Calculated properties

Compound, Symmetry, System, Functional, Result
Al1 Ta1 Ti1, -, "(10-10) slab, about 8 Å thick", mBEEF, N(E) within ~0.2 eV of E_F 0.849 states/eV per atom
Pt7 Sn1, Fm-3m, "Ir_Pt defect (next to 12 Pt), 1 in 28", HSE12, N(E) within ~0.4 eV of E_F 0.648 states/eV per atom